First-principles data

Compound & Space group & Case & Method & Remark & Result \\
\hline
the reaction cyclo[CH(CH2CH3)CH2CH2CH2CH2]* → cyclo[C(CH2CH3)CH2CH2CH2CH2]* + H* on Ru(0001) & - & - & rev-vdW-DF2 & not checked against measurements & ΔE_r (each adsorbed species calculated separately) 0.06 eV \\
oxygen vacancy with incorporated hydrogen near the interface between amorphous Al2O3 and the amorphous InGa3Zn2O8 beneath it & - & in the amorphous Al2O3, 0.7 Å away from interface 1 & HSE06 & one site in one model; a lower structure may be missing; the passivant doesn't stay bonded at the defect; includes a wider rearrangement of the stack; not checked against measurements & energy to release H to an interstitial site 4.1 Å into amorphous Al2O3, Fermi level at the VBM of amorphous InGa3Zn2O8 0.72 eV; binding energy (positive if bound) relative to interstitial H 4.1 Å into the amorphous Al2O3, Fermi level at the CBM of amorphous InGa3Zn2O8 0.72 eV \\
wurtzite AlN with In on 16.7% of the cation sites, with the dopants filling whole columns along c & - & stress-free, Al40In8N48 cell, uniform polarization reversal through the layered hexagonal structure & PBEsol & the same calculation in r2SCAN+rVV10 missed its lab check; real films switch at far lower fields & intrinsic coercive field for forward switching, from the steepest slope of the energy path 34.2 MV/cm; intrinsic E_c from the steepest slope of the path (backward) 34.2 MV/cm \\
gas-phase dissociative electron attachment e⁻ + TiCp(OH)2 → Ti(OH)2 + Cp⁻ & - & - & ωB97M-V//ωB97X-D3(BJ) & not checked against measurements & minimum energy thermochemically required for the reaction at 0 K 2.22 eV \\
β-phase ZrF4(100) & - & ligand transfer F* + HCl → Cl* + HF, which hands Cl to a top Zr atom (originally bonded to 6 F), cell area 1.54 nm² & rev-vdW-DF2//r2SCAN+rVV10 & r2SCAN+rVV10 missed its lab check on barriers; a barrierless path may exist & activation energy E_a, referenced to the adsorbed state 0.52 eV; E_TS relative to the separated reactants 0.04 eV; E_a,rev (from the adsorbed products) 0.13 eV; overall barrier height with desorption, max(E_j − E_i) for state j after state i 0.76 eV \\
bare Cu(111) & - & reaction RuO4 → RuO3* + O* at a full inhibitor layer of pyridine (bound by pyridine → C5H4N* + ½ H2; 4.7 per nm²), less one molecule per cell,, 1.48 nm² cell & optB88-vdW//r2SCAN+rVV10 & not checked against measurements & apparent activation energy relative to the separated reactants -2.39 eV; activation energy E_a referenced to the adsorbed state 0.52 eV; change in transition-state energy on inhibition, inhibited minus uninhibited, most favourable site on each surface -0.49 eV; final-state energy with products adsorbed, relative to reactants at infinite separation -2.55 eV \\
bare (110)-oriented molybdenum surface & - & surface Mo atom (bonded to 10 Mo, and to As of the adsorbate; 0.1 Å above the adsorbate-free surface's top heavy atom) beside intact adsorbed AsH3, surface coverage 0.89 nm⁻² & r2SCAN on r2SCAN+rVV10 geometries & at best metastable, as a reacted form is lower & ground-state Bader charge of Mo 0.04 e; final-state Bader charge of Mo, including the core-hole charge -0.42 e \\
substitutional indium (In_Al) near the interface in an amorphous Al2O3-on-InGaZnO4 stack, both layers amorphous & - & 1.4 Å into the amorphous Al2O3 from interface 1, at a site bonded to 4 O, Fermi level at the VBM of amorphous InGaZnO4, against tetragonal In and fcc Al & r2SCAN & one site in one model; not checked against measurements & defect formation energy E_f for q = 0 3.74 eV \\
amorphous Ga-Zn mixed oxide with a molar Ga-to-Zn ratio of 1:1 & - & O atom (neighbours Ga at 1.82 Å (which has 3 O), Zn at 1.98 Å (4 O), Zn at 2.02 Å (5 O), Zn at 2.34 Å (5 O); 3.15 Å from the defect) at an O vacancy (charge +1; the missing O was bonded to 2 Ga and 1 Zn; nearest metals Ga at 1.8 Å, Zn at 2.2 Å, Ga at 2.9 Å, Zn at 2.9 Å and Ga at 3.2 Å) & LAK on r2SCAN geometries & a learned potential made the glass; this form is never the stable one in HSE06 & l = 0 component of the spin population in the atom's PAW augmentation sphere 0.005 electrons; p-projected spin density integrated over the atomic PAW sphere 0.065 electrons \\
InGaZnO4 & P2/m & V_{Zn}-Si_{Ga} pair, row-ordered Ga/Zn, charge state -1 & r2SCAN & such values missed their lab check, which had only other elements & initial-state Ga 2p core-level binding energy shift relative to the pristine crystal for an atom 2.8 Å from the defect center -0.21 eV; initial-state Zn 2p core-level binding-energy shift relative to the perfect crystal (single atom 2.8 Å from the defect center, lower value of the 2 inequivalent sites at that distance) -0.52 eV; initial-state Zn 2p core-level binding energy shift relative to the pristine crystal for an atom 2.8 Å from the defect center (higher value of 2 inequivalent site types at that distance) -0.22 eV; initial-state Ga 2p core-level binding energy shift relative to the pristine crystal for an atom 3.6 Å from the defect center -0.66 eV; initial-state Ga 2p core-level binding energy shift relative to the pristine crystal for an atom 4.3 Å from the defect center -0.71 eV; initial-state Zn 2p core-level binding energy shift relative to the pristine crystal for an atom 4.3 Å from the defect center -0.02 eV \\
gas-phase reaction Sn(iBu)4 → Sn(iBu)3 + iBu & - & - & r2SCAN-D4//PBE0-D3(BJ) & - & bond dissociation enthalpy (BDE) at 298 K 250.0 kJ mol⁻¹ \\
ZrCp(NMe2)3 adsorbed on bare TiN(100) & - & molecularly adsorbed at 0.86 per nm² & rev-vdW-DF2 & - & shortest Zr-N bond length between adsorbate and surface 2.40 angstrom \\
interstitial O in amorphous In-Zn oxide (In:Zn = 1:3) & - & at a site where it rests at charge 0 as a peroxide ion, with O bonded to Zn at 1.95 Å, In at 2.21 Å, and O bonded to Zn at 1.95 Å, Zn at 2.06 Å, Fermi level at the conduction band minimum, against ½O2 & HSE06 & a learned potential made the glass; not checked against measurements, and a related check on crystals missed; one site in one model & E^f (q = 0) 0.56 eV \\
the reaction Al(C2H5)Br2* → Al(C2H5)Br* + Br* on Al/Sc-terminated Al3Sc(111) & - & - & rev-vdW-DF2 & this method puts whole depositions too far uphill & ΔE_r (each adsorbed species calculated separately) -0.11 eV \\
C-for-Si substitution at the (101) twin boundary of MnP-structure NiSi & - & with 0.99 solute atoms per square nanometre & r2SCAN + Landauer transport & this method missed its lab check on pure metals' clean boundaries; a lower structure may exist; may not be converged & change in specific resistance relative to the clean grain boundary 0.51 fΩ m²; specific resistance (resistance × area) 2.18 fΩ m²; mean probability of electron backscattering at the interface 57.7 %; Landauer G/A 0.2642 ×10¹⁵ S/m² \\
Sc2O3 in non-crystalline form & - & reaction Sc-O + H2O → Sc-OH + H-O of one molecule with one Sc-O bond, at one 2.11 Å bond picked for a low transition state and for a low product, with the attacked Sc bonded to 6 O, and the leaving O to 4 Sc at angles of 101°, 104° and 113° to the bond & PBE0-D3(BJ) on r2SCAN+rVV10 geometries & the same calculation in r2SCAN+rVV10 missed its lab check on reaction energies; a learned potential made the glass; other bonds change too; the search is unsure in glasses with a metal; the attacked bond doesn't fully break & overall reaction energy from the free gas molecule and guest-free glass to the product (negative if downhill) -0.93 eV \\
clean Si0.5Ge0.5(001)-(2×1) at the in-plane lattice constant of Si (−2.0% strain) & - & reaction AsH3(g) → AsH2* + H* (dissociative adsorption; AsH2 goes to the Ge atom and H to the Si atom) at the two atoms of one dimer (bare Si and bare Ge), surface supercell of 2.36 nm² & transition-state theory on rev-vdW-DF2//r2SCAN+rVV10 & r2SCAN+rVV10 missed its lab check on barriers; a higher saddle may lie on the way; one random arrangement of the alloy; the adsorbed state is at another site & log10 of the surface reaction rate constant in s⁻¹, starting from the adsorbed state, at 400 °C 5.7; log10 of the surface reaction rate constant in s⁻¹, starting from the adsorbed state, at 600 °C 7.4; log10 of the surface reaction rate constant in s⁻¹, starting from the adsorbed state, at 800 °C 8.5; log10 of the surface reaction rate constant in s⁻¹, starting from the adsorbed state, at 1000 °C 9.3 \\
N at the grain boundary of a Σ3 (112)[1-10] symmetric tilt bicrystal of fcc Rh & - & interstitial impurity, 5.65 impurity atoms per nm² & PBEsol + Landauer transport & the same calculation in r2SCAN missed its lab check on pure metals' clean boundaries; the solute changed the boundary's structure; may not be converged & change in specific resistance relative to the clean grain boundary 0.063 fΩ m²; specific resistance (resistance × area) 0.449 fΩ m²; mean probability of electron backscattering at the interface 50.7 %; Landauer G/A 1.131 ×10¹⁵ S/m² \\
nitrogen vacancy (V_N) in the vicinity of the SiO2/GaN(1-100) interface & - & 1.8 Å into the GaN from interface 2, site bonded to 4 Ga & r2SCAN & one site in one model; one charge is only metastable; the defect moves or rebonds away from this site; the same calculation in HSE06 missed its lab check & trap energy E_T − E_V for the +1/0 transition, with respect to the GaN valence band 3.54 eV; trap energy E_T − E_V for the +1/-1 transition, with respect to the GaN valence band 3.05 eV \\
Ta3N5 & Cmcm & Ga_{Ta} defect, 8f Wyckoff site, 6 N neighbours, mean distance 2.09 Å & DD-RSH-CAM & - & transition level ε(+1/+2) measured from the VBM 1.07 eV; transition level ε(+1/+2) measured down from the CBM 1.23 eV \\
amorphous Si3N4 with 4.3 NH2 and 4.3 NH per nm², carrying the product of Ru(chd)(CO)3 → Ru(chd)(CO)2* + CO & - & reaction Ru(chd)(CO)2* + H2 → Ru(chd)(CO)(H2)* + CO (with the co-reactant's H-H bond parted), 1.16 nm² cell, gas at 10 Pa & transition-state theory on rev-vdW-DF2//r2SCAN+rVV10 & not checked against measurements; a lower path may exist; its edge-sharing tetrahedra may be unusually reactive; one patch of a glass that a learned potential made; the slab has a lower form; with estimated vibrations & decadic logarithm of the rate coefficient in s⁻¹ for reaction out of the adsorbed state at 250 °C -5.2 \\
α-cristobalite SiO2(101) (Si-H coverage 4.9 nm⁻²) & - & reaction Si-H* + MoCl5 → Si-MoCl4* + HCl, supercell area of 1.63 nm² & rev-vdW-DF2//r2SCAN+rVV10 & r2SCAN+rVV10 missed its lab check on barriers & activation energy E_a referenced to the adsorbed state 1.31 eV; apparent activation energy relative to the separated reactants 0.91 eV \\
free-standing (101) slab of tetragonal (P42/nmc) HfO2 with 3 cation layers & - & orientation given for a 3.6 × 3.6 × 5.2 Å bulk cell, each surface carrying 4 adsorbed H2O per 45 Å² & LDA on r2SCAN+rVV10 geometries & not checked against measurements & E(parent bulk) − E(monoclinic P21/c bulk) 114.6 meV per cation \\
RhSi & P213 & Si-rich by 0.2 at.% & r2SCAN + transition-state theory with r2SCAN vibrations & this method missed its lab check on diffusion in compounds; a lower path may exist & activation energy for net-transport (not tracer) diffusion of Si at 300 °C 2.96 eV; base-10 logarithm of the net-transport diffusion coefficient of silicon, as distinct from its tracer value, in cm²/s at 100 °C -37.9; base-10 logarithm of the net-transport diffusion coefficient of silicon, as distinct from its tracer value, in cm²/s at 300 °C -23.9; base-10 logarithm of the net-transport diffusion coefficient of silicon, as distinct from its tracer value, in cm²/s at 400 °C -20.0; pre-exponential factor of the net-transport (not tracer) diffusion coefficient of Si 100 cm²/s; ΔV* for Si diffusion (net transport, not tracer) 1.87 atomic volumes \\
Ti_Al at the Σ5 (310)[001] STGB of CsCl-type RhAl & - & 1 solute atom per 0.84 nm² & r2SCAN & not checked against measurements & Rice-Wang strengthening energy per solute atom (positive = strengthening, negative = embrittling), solute in its most stable site on either fracture surface -0.07 eV; change in work of separation per unit area (solute at its most stable site on either fracture surface) -0.01 J m-2; solute segregation energy to the free surface of RhAl, substitutional bulk reference, most favourable site on either fracture surface (negative favours segregation) -0.46 eV \\
gas-phase reaction VEt4 + NH3 → VEt3(NH2) + C2H6 & - & - & PBE0-D3(BJ) & - & imaginary frequency of the transition state (absolute value) 1332 cm-1; length of the N-H bond being cleaved at the first-order saddle point 1.265 angstrom; length of the V-C bond being cleaved at the first-order saddle point 2.292 angstrom; TS C-H bond distance (bond being made) 1.428 angstrom; TS V-N bond distance (bond being made) 2.051 angstrom \\
Ce-doped t-Hf0.5Zr0.5O2 (P42/nmc, 37.5% Ce on cation sites) & - & fully relaxed, single Ce12Hf10Zr10O64 SQS & r2SCAN & the same calculation in r2SCAN+rVV10 missed its lab check; the tetragonal cell has distorted in this method & energy relative to the antipolar Pbca phase -20.8 meV per formula unit \\
a free-standing (010) film of 6 cation layers cut from polar orthorhombic (Pca21) Hf0.5Zr0.5O2 & - & polar axis c, Hf and Zr in alternate planes, at +1.5% biaxial strain, bare & r2SCAN on r2SCAN+rVV10 geometries & not checked against measurements & relative energy of the identically strained bulk counterpart (unstrained monoclinic P21/c bulk taken as zero) 66.6 meV per cation \\
monoclinic ZrO2 & - & V_{Zr}-V_{O} pair, charge -3, spin 1/2, on the O site with 3 Zr at a mean 2.09 Å, about C1 symmetry, nucleus: Zr with 7 O at 2.06 to 2.28 Å, 3.39 Å from the atom with the most spin & PBEsol on HSE06 geometries & not checked against measurements & quadrupolar coupling constant of ⁹¹Zr -25.5 MHz \\
two-atom system of uncharged N and Si in free space & - & lowest-energy state found, separate α and β spatial orbitals & scalar-relativistic r2SCAN & the basis may hold a barely bound electron too tightly & ⟨S^2⟩ at 0.15 Å separation 0.75 \\
amorphous Ga-Zn mixed oxide with a molar Ga-to-Zn ratio of 1:2 & - & O atom (neighbours Ga at 1.85 Å (which has 4 O), Zn at 1.94 Å (4 O), Zn at 2.08 Å (4 O), Zn at 2.24 Å (4 O); 2.65 Å from the defect) at interstitial H (charge -1; as H on metal; nearest metals Zn at 1.6 Å, Zn at 1.7 Å, Zn at 2.9 Å, Ga at 3.0 Å and Zn at 3.2 Å) & r2SCAN ΔSCF & not checked against measurements; a learned potential made the glass; usually not the lowest form at this charge; without the cell's charged background, about 0.2 eV higher per unit of positive charge & O 1s binding energy relative to the average for oxygen in the defect-free film -0.04 eV \\
amorphous mixed oxide of indium, gallium and zinc in the atomic proportions 2:2:1 & - & H atom (of a hydroxyl; nearest O at 0.970 and 2.11 Å; its O has Zn at 2.04 Å (which has 5 O), In at 2.23 Å (6 O), In at 2.38 Å (7 O)) at interstitial H (charge +1; as a hydroxyl; nearest metals In at 2.5 Å, In at 2.7 Å, In at 2.7 Å, In at 2.7 Å and Zn at 2.7 Å) & LAK on r2SCAN geometries & such values missed their lab check, which had only other elements; a learned potential made the glass; includes a lasting rearrangement of the glass & C_Q (e²qQ/h) of ²H 0.278 MHz; electric field gradient asymmetry parameter 0.05 \\